Within r²SCAN+rVV10, orthorhombic indium oxychloride (InOCl) (space group Pmmn) is found to have a zz component of the In electric-field-gradient tensor in its principal axis system of -5.95 ×10²¹ V/m², an asymmetry parameter η of the In EFG tensor of 0.85, a magnitude of the In quadrupole coupling constant of 111 MHz, a frequency of the uppermost In NQR line of 17.4 MHz, a zz component of the O electric-field-gradient tensor in its principal axis system of 3.05 ×10²¹ V/m² and an asymmetry parameter η of the O EFG tensor of 0.28.